{"formula": "YRhGe", "sg": "Cmcm, #63", "xc": "r²SCAN", "orbital-resolved DOS at EF for Y 4d (eV⁻¹ per Y atom)": 0.54, "orbital-resolved DOS at EF for Rh 4d (eV⁻¹ per Rh atom)": 0.25, "orbital-resolved DOS at EF for Ge 4s (eV⁻¹ per Ge atom)": 0.021, "orbital-resolved DOS at EF for Ge 4p (eV⁻¹ per Ge atom)": 0.19}
{"formula": "ZrNb3Ga2C2", "sg": "P3m1", "xc": "r²SCAN", "ΔHf [eV atom⁻¹]": -0.66}
{"formula": "Sc3CrC3", "sg": "Cmcm", "xc": "r²SCAN", "bulk modulus B0 [GPa]": 150}
{"formula": "Sr3N2", "sg": "R-3", "xc": "r²SCAN", "V/N [A^3/atom]": 23.9}
{"formula": "Sr2MgAg3", "sg": "Cm, #8", "xc": "r²SCAN", "orbital-resolved DOS at EF for Sr 4d (eV⁻¹ per Sr atom)": 0.64, "orbital-resolved DOS at EF for Ag 4d (eV⁻¹ per Ag atom)": 0.028}
{"formula": "Ba2CaSi2O6", "sg": "R-3m, #166", "xc": "r²SCAN", "average electron effective mass [m₀]": 1.30}
{"formula": "C12H18Cu4I4N4", "sg": "P-1, #2", "xc": "r2SCAN+rVV10", "second-order elastic constant C24 [GPa]": -7.9, "second-order elastic constant C25 [GPa]": 5.3, "second-order elastic constant C26 [GPa]": -5.9, "second-order elastic constant C34 [GPa]": -4.1, "second-order elastic constant C35 [GPa]": 5.6, "second-order elastic constant C36 [GPa]": -3.2}
{"formula": "CsFe2SnCl8", "sg": "C2/m, #12", "xc": "r2SCAN+U+rVV10", "density of states at the Fermi level with spin-orbit coupling [per eV per atom]": 0.67}
{"formula": "Sr2(CO3)2Cl", "sg": "C2/m, #12", "xc": "r²SCAN", "closest C–O contact distance [Å]": 1.27, "closest Sr–O contact distance [Å]": 2.54, "closest C–Cl contact distance [Å]": 3.03}
{"formula": "FeRh4Zn2Sn", "sg": "P4/mmm, #123", "xc": "r²SCAN", "electric field gradient (EFG) Vzz at iron nuclei [×10²¹ V/m²]": 0.39, "Fe quadrupolar asymmetry parameter ηQ": 0.00, "electric field gradient (EFG) Vzz at rhodium nuclei [×10²¹ V/m²]": 0.66, "Rh quadrupolar asymmetry parameter ηQ": 0.55, "electric field gradient (EFG) Vzz at tin nuclei [×10²¹ V/m²]": 0.54, "Sn quadrupolar asymmetry parameter ηQ": 0.00}
{"formula": "BaLaAuSe3", "sg": "P2_1/m, #11", "xc": "r2SCAN+rVV10", "electric field gradient (EFG) Vzz at barium nuclei [×10²¹ V/m²]": 3.26, "Ba quadrupolar asymmetry parameter ηQ": 0.38, "size of the Ba NMR quadrupolar coupling CQ [MHz]": 18.6, "highest Ba NQR frequency [MHz]": 9.51, "electric field gradient (EFG) Vzz at lanthanum nuclei [×10²¹ V/m²]": 2.77, "La quadrupolar asymmetry parameter ηQ": 0.89}
{"formula": "Rb3Bi2USe6", "sg": "C2/m, #12", "xc": "HSE06", "computed minimum direct energy gap [eV]": 1.17}
{"formula": "C14H14S2", "sg": "P2_1/c, #14", "xc": "r2SCAN+rVV10", "electric field gradient (EFG) Vzz at sulfur nuclei [×10²¹ V/m²]": -23.0, "S quadrupolar asymmetry parameter ηQ": 0.77, "size of the S NMR quadrupolar coupling CQ [MHz]": 38.6, "highest S NQR frequency [MHz]": 21.1}
{"formula": "Cu2ICl", "sg": "I-42d, #122", "xc": "r²SCAN", "me* (DOS) [m₀]": 0.23, "electron effective density of states (Nc) at 300 K [cm^-3]": 2.7e+18, "energy separation between the two lowest conduction bands [eV]": 1.88, "hole effective mass [m₀]": 1.4, "hole density-of-states effective mass [m₀]": 3.4, "hole effective density of states (Nv) at 300 K [cm^-3]": 1.6e+20}
{"formula": "AgZn4Al5", "sg": "C2/m, #12", "xc": "r²SCAN", "interband contribution to ε2 at 0.5 eV": 135, "interband contribution to ε2 at 0.75 eV": 50, "interband contribution to ε2 at 1 eV": 22, "interband contribution to ε2 at 1.25 eV": 13, "interband contribution to ε2 at 1.5 eV": 11, "interband contribution to ε2 at 2 eV": 18}
{"formula": "La2AuZn4Ge3", "sg": "P-4m2, #115", "xc": "r²SCAN", "⟨ε2^inter⟩ (800–2500 nm)": 31}
{"formula": "HgIn2HfBr6", "sg": "P1, #1", "xc": "r2SCAN+rVV10", "electron occupation of the 5d subshell per mercury atom": 10, "occupied Hg 5d band centre relative to the VBM [eV]": -5.93, "electron occupation of the 5s subshell per indium atom": 1.8, "occupied In 5s band centre relative to the VBM [eV]": -3.35, "electron occupation of the 5p subshell per indium atom": 1.1, "electron occupation of the 5d subshell per hafnium atom": 2.5}
{"formula": "CsRbMoSeS2", "sg": "C2/m, #12", "xc": "HSE06", "computed bandgap energy [eV]": 1.28}
{"formula": "MgNbNi6", "sg": "P4/mmm, #123", "xc": "r²SCAN", "interband contribution to ε2 at 0.5 eV": 28, "interband contribution to ε2 at 0.75 eV": 38, "interband contribution to ε2 at 1 eV": 51, "interband contribution to ε2 at 1.25 eV": 54, "interband contribution to ε2 at 1.5 eV": 49, "interband contribution to ε2 at 2 eV": 38}
{"formula": "LaRhSn3", "sg": "P2/m", "xc": "r²SCAN", "free-carrier plasma energy without interband screening [eV]": 3.67, "lowest bare plasma energy over all polarisations [eV]": 2.70, "lowest plasmon energy [eV]": 12.91, "αs (opaque sample) [%]": 50, "T_vis of a 10 nm film [%]": 29, "energy width ΔE of the hyperbolic window [eV]": 0.00}
{"formula": "Ti2In2C", "sg": "R-3m", "xc": "r²SCAN", "optical reflectivity R at 450 nm [%]": 54, "optical reflectivity R at 550 nm [%]": 55, "optical reflectivity R at 633 nm [%]": 56, "optical reflectivity R at 650 nm [%]": 57}
{"formula": "UTiO5", "sg": "C2/c, #15", "xc": "r2SCAN shifted to the HSE06 gap with spin–orbit coupling", "optical absorption edge at 1 μm⁻¹ (direct transitions only) [eV]": 3.27, "computed energy difference ΔE (absorption onset minus band gap) [eV]": 0.14, "optical absorption edge at 10 μm⁻¹ (direct transitions only) [eV]": 3.46, "direct-transition absorption coefficient α(589 nm) [per μm]": 0.00, "η_max of an ideal 0.5 μm thick solar cell (direct transitions only) [%]": 2.5}
{"formula": "Cs4CeAc3Se8", "sg": "R-3m, #166", "xc": "r2SCAN+rVV10", "spin splitting between the valence band edges [eV]": 1.46, "absolute difference between majority- and minority-spin CBM energies [eV]": 0.12}
{"formula": "iron tetraboride", "sg": "P6_3/mmc, #194", "xc": "r²SCAN", "interband contribution to ε2 at 0.5 eV": 7.4, "interband contribution to ε2 at 0.75 eV": 13, "interband contribution to ε2 at 1 eV": 22, "interband contribution to ε2 at 1.25 eV": 24, "interband contribution to ε2 at 1.5 eV": 18, "interband contribution to ε2 at 2 eV": 18}